DFT results

Task: estimate the r2SCAN with HSE06 band edges result for samarium on the hafnium site in Hf3SiO8 (space group I-42m, no. 121) (site 2a at 0 0 0, in the growth that favours it most).
Answer: midgap formation energy -0.43 eV

Q: What does r2SCAN with HSE06 band edges give for a zinc-on-magnesium antisite defect in ordered Mg0.75Zn0.25O (space group Cmmm, no. 65) (site 2a at 0 0 0, in the growth that favours it most)?
A: The midgap formation energy is 0.17 eV.

Q: What does r2SCAN with HSE06 band edges give for chlorine on the oxygen site in alpha-zinc pyrovanadate (site 8f at 0.22 0.42 0.11, in the growth that favours it most) (remark: further charges may be stable)?
A: The midgap formation energy is 0.43 eV.

Q: What does r2SCAN with HSE06 band edges give for Cl on O's site in TiO2(B) (space group C2/m) (site 4i at 0.13 0 0.5, in the growth that favours it most) (remark: further charges may be stable)?
A: The midgap formation energy is -0.62 eV.

Q: What does r2SCAN with HSE06 band edges give for an oxygen self-interstitial in barium bismuth oxide (Ba2Bi2O7) (space group Imma, no. 74) (in equilibrium with the phases into which the crystal would decompose)?
A: The midgap formation energy is 0.31 eV.

Q: What does r2SCAN with HSE06 band edges give for a lead-on-zirconium antisite defect in lead zirconium titanium oxide (Pb3ZrTi2O9) (space group Cm, no. 8) (in the growth that favours it most)?
A: The midgap formation energy is 0.88 eV.

Task: estimate the r2SCAN with HSE06 band edges result for barium on the cesium site in CsNa8B21O36 (space group I-4, no. 82) (in the growth that favours it most).
Answer: midgap formation energy 0.55 eV

Task: estimate the r2SCAN with HSE06 band edges result for fluorine on the oxygen site in ordered Ba0.5Sr0.5ZnOSe (space group P3m1, no. 156) (site 1c at 2/3 1/3 0.45, in the growth that favours it most) (remark: further charges may be stable).
Answer: midgap formation energy 0.08 eV

Q: What does r2SCAN with HSE06 band edges give for cobalt on the cadmium site in Cd2OSe (space group I-42d, no. 122) (in the growth that favours it most)?
A: The midgap formation energy is 0.39 eV.

Task: estimate the r2SCAN with HSE06 band edges result for tantalum on the zirconium site in ferroelectric orthorhombic zirconia (in the growth that favours it most).
Answer: midgap formation energy -1.11 eV

Task: estimate the r2SCAN with HSE06 band edges result for a niobium-on-copper antisite defect in copper niobium oxide (CuNb3O8) (space group P21/c, no. 14) (in the growth that favours it most).
Answer: midgap formation energy 3.14 eV

Task: estimate the r2SCAN+rVV10 with HSE06 band edges result for fluorine on the sulfur site in 1T-hafnium disulfide (space group P-3m1, no. 164) (in the growth that favours it most) (remark: further charges may be stable).
Answer: midgap formation energy 0.29 eV

Q: What does r2SCAN with HSE06 band edges give for europium on the strontium site in strontium beryllium nitride (SrBe2N2) (space group I4/mcm, no. 140) (in the growth that favours it most)?
A: The midgap formation energy is 0.04 eV.

Q: What does r2SCAN with HSE06 band edges give for magnesium on the scandium site in double perovskite Ca2ScSbO6 (in the growth that favours it most)?
A: The midgap formation energy is -0.60 eV.

Task: estimate the r2SCAN with HSE06 band edges result for a scandium self-interstitial in yttrium scandium oxide (YSc3O6) (space group P21/m, no. 11) (in the growth that favours it most) (remark: further charges may be stable).
Answer: midgap formation energy -2.08 eV

Q: What does r2SCAN with HSE06 band edges give for praseodymium on the barium site in barium nickel oxide (BaNiO2) (space group Cmcm, no. 63) (in the growth that favours it most) (remark: further charges may be stable)?
A: The midgap formation energy is 1.15 eV.

Q: What does r2SCAN with HSE06 band edges give for aluminum on the germanium site in TiGeO4 (space group P21/c, no. 14) (in the growth that favours it most)?
A: The midgap formation energy is 0.26 eV.

Q: What does r2SCAN+rVV10 with HSE06 band edges give for manganese on the antimony site in BiSb3Te6 (space group Cm, no. 8) (site 2a at 0.19 0 0.4, in the growth that favours it most) (remark: further charges may be stable)?
A: The midgap formation energy is 0.21 eV.

Task: estimate the r2SCAN with HSE06 band edges result for cobalt on the antimony site in Sb2(SO4)3 (antimony sulfate) (space group P21/c, no. 14) (site 4e at 0.35 0.06 0.78, in the growth that favours it most) (remark: further charges may be stable).
Answer: midgap formation energy -0.06 eV

Task: estimate the r2SCAN with HSE06 band edges result for oxygen on the nitrogen site in orthorhombic calcium silicon nitride (site 8c at 0.2 0.57 0.41, in the growth that favours it most) (remark: further charges may be stable).
Answer: midgap formation energy 0.64 eV

Q: What does r2SCAN with HSE06 band edges give for interstitial hydrogen in Ba5Si2N6 (space group P212121, no. 19) (in equilibrium with the phases into which the crystal would decompose) (remark: further charges may be stable)?
A: The midgap formation energy is 0.41 eV.

Task: estimate the r2SCAN+rVV10 with HSE06 band edges result for sulfur on the fluorine site in C22H8F8 (space group P-1, no. 2) (site 2i at 0.49 0.99 0.35, in the growth that favours it most) (remark: further charges may be stable).
Answer: midgap formation energy 0.70 eV

Task: estimate the r2SCAN with HSE06 band edges result for iron on the gallium site in monoclinic gallium oxide (site 4i at 0.34 0 0.19, in the growth that favours it most).
Answer: midgap formation energy 0.28 eV

Q: What does r2SCAN with HSE06 band edges give for Nb on W's site in Ba2SrWO6 (space group C2/m) (in the growth that favours it most) (remark: further charges may be stable)?
A: The midgap formation energy is -0.09 eV.

Task: estimate the r2SCAN with HSE06 band edges result for Si on V's site in Ta9VO25 (space group I-4) (in the growth that favours it most) (remark: further charges may be stable).
Answer: midgap formation energy 0.35 eV

Task: estimate the r2SCAN with HSE06 band edges result for aluminum on the germanium site in CaGe4O9 (space group C2, no. 5) (site 4c at 0.22 0.29 0.32, in the growth that favours it most) (remark: further charges may be stable).
Answer: midgap formation energy 1.09 eV

Task: estimate the r2SCAN with HSE06 band edges result for niobium on the molybdenum site in ErMoO4Cl (space group C2/m, no. 12) (in the growth that favours it most) (remark: further charges may be stable).
Answer: midgap formation energy 1.67 eV

Task: estimate the r2SCAN with HSE06 band edges result for an oxygen self-interstitial in calcium hafnium oxide (Ca2HfO4) (space group Pbam, no. 55) (in the growth that favours it most) (remark: further charges may be stable).
Answer: midgap formation energy 0.95 eV

Task: estimate the r2SCAN with HSE06 band edges result for sulfur on the oxygen site in palmierite-type barium phosphate (site 6c at 0 0 0.33, in the growth that favours it most).
Answer: midgap formation energy 0.77 eV

Q: What does r2SCAN with HSE06 band edges give for a magnesium-on-gallium antisite defect in inverse spinel magnesium gallate (space group Imma, no. 74) (site 4a at 0 0 0, in the growth that favours it most) (remark: further charges may be stable)?
A: The midgap formation energy is 0.60 eV.

Task: estimate the r2SCAN with HSE06 band edges result for tungsten on the tantalum site in tetragonal barium yttrium tantalate (in the growth that favours it most) (remark: further charges may be stable).
Answer: midgap formation energy -1.17 eV

Q: What does r2SCAN with HSE06 band edges give for titanium on the niobium site in Ba3ZnNb2O9 (barium zinc niobate) (space group P-3m1, no. 164) (in the growth that favours it most)?
A: The midgap formation energy is -0.07 eV.